Computed values

formula  symmetry  system  functional  remark  result
gas-phase reaction As(iPr)Cl2 → AsCl2 + iPr  -  -  a collision-limit estimate on CCSD(T)//PBE0-D3(BJ)  not checked against measurements  log10 of an upper bound on the high-pressure rate constant in s⁻¹ (200 °C) -8.1; log10 of an upper bound on the high-pressure rate constant in s⁻¹ (300 °C) -3.3; log10 of an upper bound on the high-pressure rate constant in s⁻¹ (400 °C) 0.1
[AlF(CH₃CH(CH₂)CH₃)2] adsorbed on Al₃Ta(110) terminated by a layer of Al atoms  -  -  rev-vdW-DF2  -  Al-F bond length within the adsorbate 1.89 Å
gas-phase dissociation Al(nPr)Cl2 → Al(nPr)Cl + Cl  -  -  B2GP-PLYP-D3(BJ)//ωB97X-D3(BJ)  not checked against measurements  bond dissociation energy at 0 K 5.02 eV
pristine Cu(111)  -  C atom (bonded to 2 H, C and S) of intact adsorbed BuSH, coverage 1.14 × 10¹⁴ cm⁻²  PBEsol ΔSCF on r2SCAN+rVV10 geometries  not checked against measurements  core-level C 1s binding-energy shift (relative to C bonded to 2 H, C and S in gaseous BuSH, after adding the adsorbate-free surface's work function) -1.13 eV
inward diffusion of C at the Ta(110) surface  -  1.6 C atoms/nm², from its most stable site up to 2.15 Å deep to that 2.15 to 4.3 Å deep  rev-vdW-DF2  -  overall barrier (without zero-point energy) 1.87 eV; zero-point correction to the barrier -0.04 eV; rate prefactor (300 °C) 9.2e+12 s⁻¹
the reaction MoOI3* → MoOI2* + I* on Mo(321)  -  -  rev-vdW-DF2  this method puts whole depositions too far uphill; a pose with a barely broken bond is lower; a bond is so stretched that an adsorbate may be little more than its pieces  reaction energy (each species adsorbed separately) -0.93 eV
a-InGaZnO₄ at a low density of 5.53 g/cm³  -  Ga atom (bonded to 4 O; 3.79 Å from the defect) at interstitial H (charge -1; as H on metal; nearest metals Zn at 1.7 Å, In at 1.9 Å, Ga at 3.1 Å, Ga at 3.4 Å and Zn at 3.4 Å)  r²SCAN  such values missed their lab check; a learned potential made the glass; usually not the lowest form at this charge  quadrupole coupling C_Q of ⁷¹Ga -23.2 MHz; field-gradient asymmetry η 0.30
hydroxylated monoclinic ZrO2(-111), with 4.5 bridging OH per nm²  -  reaction O-H* + MoO2Cl2 → O-MoO2Cl* + HCl at a full inhibitor layer of bis(dimethylamino)dimethylsilane (bound by SiMe2(NMe2)2 + H* → SiC4H12N* + C2H7N; 2.3 per nm²), 1.33 nm² cell  rev-vdW-DF2//r2SCAN+rVV10  not checked against measurements; other bonds change too; the reference layer relaxed to a lower form  reaction energy (from the separated reactants to the separated products) 0.97 eV
O-vacancy defect in a-In-Ga-Zn-O of metal composition In:Ga:Zn = 2:1:2 (atomic)  -  model 6 (161 atoms/cell), Fermi level at EC, reservoir ½O₂  HISS  a learned potential made the glass; not checked against measurements; the highest saddle's energy is only estimated; corrected for the glass's own relaxation  lowest formation energy plus long-range migration barrier (charge +2) 4.33 eV
layered hexagonal (held flat) AlN with Gd on 16.7% of the cation sites  -  clamped to the wurtzite phase's (0001) plane at +2% biaxial strain, one quasi-random Al40Gd8N48 cell  GGA-PBEsol  not checked against measurements  energy relative to the wurtzite film 268.1 meV per formula unit
F–Si(100)(2×1) with one Si–F bond per dimer atom  -  -  HSE06 ΔSCF on r2SCAN+rVV10 geometries  -  core-level Si 2p3/2 binding energy (interior line, about 6 Å deep, from the vacuum level, calibrated to one measured line) 105.72 eV
tetragonal (P42/nmc) HfO2 with Pb on 9.38% of the cation sites and compensating vacancies on 4.69% of the O sites  -  stress-free, one quasi-random Hf29Pb3O61 cell  HSE  not checked against measurements; the tetragonal cell is distorted, and is tetragonal only on average  mean optical permittivity 4.57
cobalt silicide (CoSi₂)  Fm3̄m  CaF2-type, uniaxial tensile stress along [100] superimposed on a fixed hydrostatic pressure of 4 GPa, other stresses relaxed, stress and strain measured from the pressurized state  r²SCAN  run without spin, though a magnetic state lies lower at the highest stress  lowest phonon frequency (over a small supercell's wavevectors without the translations, negative if imaginary, at 12.5% tensile strain) 0.82 THz
gaseous Ni(CO)  -  name: carbonylnickel  ωB97X-D3(BJ)  -  Hirshfeld charge on the Ni atom 0.09 e; Hirshfeld charge on the carbonyl ligand -0.09 e
amorphous In-Zn-O with In:Zn = 1:5  -  metal atom (of those within 4 Å) whose 1s level changes most at an O vacancy (charge +2)  r²SCAN  such values missed their lab check; a learned potential made the glass; some sites include a lasting rearrangement of the glass  size of the quadrupole coupling C_Q of ⁶⁷Zn (mean over 7 sites where that is Zn) 40.5 MHz; size of the quadrupole coupling C_Q of ⁶⁷Zn (lowest of 7 sites where that is Zn) 11.9 MHz; size of the quadrupole coupling C_Q of ⁶⁷Zn (highest of 7 sites where that is Zn) 58.7 MHz; scatter (1σ) of the size of the quadrupole coupling C_Q of ⁶⁷Zn (over 7 sites where that is Zn) 19.6 MHz
Al  Fm3̄m  freestanding 0.8-nm-thick (100)-oriented thin film, number of atomic layers N = 4  r²SCAN  not checked against measurements  excess energy over the bulk crystal (0 K) 0.272 eV/atom; excess energy per nominal surface area (0 K) 1.10 J/m²
4H-SiC  P6₃mc  N in an interstitial position, ground-state configuration in each charge state  r²SCAN  not checked against measurements  lowest principal value of the elastic dipole (positive if it expands the crystal) (charge 0) 8.5 eV; middle principal value of the elastic dipole (positive if it expands the crystal) (charge 0) 8.5 eV; highest principal value of the elastic dipole (positive if it expands the crystal) (charge 0) 31.8 eV
decomposition of adsorbed cyclo[CH₂CH₂CHCHCH] to adsorbed cyclopentadiene and adsorbed H on Ru(101̄1)  -  -  optB88-vdW//rev-vdW-DF2  not checked against measurements  reaction energy (each species adsorbed separately) -0.52 eV
short-circuited NbN(111)/Al₀.₆₇Sc₀.₃₃N(0001)/NbN(111) capacitor with a wurtzite film and N-terminated electrodes  -  8 cation layers thick, ordered alloy with minority cations in zigzag chains, rock-salt NbN strained to match the film, abrupt interfaces, single domain  TASK on r2SCAN+rVV10 geometries  the same calculation in HSE06 missed its lab check; the electrode is strained by up to 5.0%; an electrode reconstructed  electron barrier (interface that the polarization points away from) 2.03 eV; electron barrier (interface that the polarization points toward) 1.93 eV; hole barrier (interface that the polarization points away from) 1.95 eV; hole barrier (interface that the polarization points toward) 2.05 eV
bare W(100) surface  -  one impact of a neutral 8 eV He atom, projectile launched perpendicular to the surface, aimed to miss top-layer tungsten by 1.08 Å and tungsten 1.5 Å deep by 1.44 Å, 0 K substrate, depths taken from the highest host atom, negative above it  r2SCAN molecular dynamics  one trajectory, not a mean  kinetic energy of the slab (at 23.5 fs) 0.19 eV; kinetic energy of the slab (at 34.1 fs) 0.43 eV; kinetic energy of the slab (at 38.4 fs) 0.52 eV; kinetic energy of the slab (at 42 fs) 0.51 eV; kinetic energy of the slab (at 49 fs) 0.45 eV; kinetic energy of the slab (at 91.3 fs) 0.18 eV
gas-phase ion-pair formation e⁻ + MeOH → CH3⁺ + OH⁻ + e⁻  -  parent molecule: methanol  ωB97M-V//ωB97X-D3(BJ)  not checked against measurements  thermochemical threshold energy at 0 K 11.93 eV
SiI₂CH₃ on Si-terminated tetragonal WSi₂(112)  -  -  r2SCAN+rVV10//rev-vdW-DF2  the same calculation in rev-vdW-DF2 missed its lab check  formation energy (against CH4(g), SiH4(g), HI(g) and H2(g)) -2.79 eV
CH3CC adsorbed on Al-terminated γ-TiAl(110)  -  -  optB88-vdW//rev-vdW-DF2  the same calculation in rev-vdW-DF2 missed its lab check  formation energy (against CH4(g) and H2(g)) 2.56 eV
cubic diamond (C)  -  Sc at a substitutional site, charge state +1, free-carrier scattering neglected, defect concentration 1 × 10²⁰ cm⁻³  r2SCAN + T-matrix and Boltzmann transport  this method missed its lab check on dopants that give free carriers; rough, as its electronic state depends on the k-points  lattice thermal conductivity at 300 K (with only the defect's mass change) 754 W/(m K); lattice thermal conductivity at 300 K (with only the defect's force-constant change) 570 W/(m K)